We ran PET-OMat-S+D3(BJ) (machine-learned potential) on Hg4Te3S (P-43m) and found that its average volume per atom is 32.7 Å^3/atom.

We ran SevenNet-0 (machine-learned potential) on Ba2PbAs2O8 (P1) and found that its average volume per atom is 16.9 Å^3/atom.

We ran PET-OMat-S (machine-learned potential) on Ti₃NbSi₄ (Pmmm) and found that its average volume per atom is 15.1 Å^3/atom.

We ran PET-OMAD-S (machine-learned potential) on MgLi₅ (P-6m2) and found that its average volume per atom is 20.6 Å^3/atom.

We ran DFT (PBE) on SnHfO₄ (P2/c) and found that its average volume per atom is 14.3 Å^3/atom.

When NaRbTe (F-43m) is calculated with SevenNet-0+D3(BJ) (machine-learned potential), the average volume per atom is 41.4 Å^3/atom.

When Al4P2SbAs (Pm) is calculated with GFN1-xTB (tight binding), the average volume per atom is 22.2 Å^3/atom.

We ran DFT (PBE) on CuPdSi₂Ge₂ (R3m) and found that its average volume per atom is 16.9 Å^3/atom.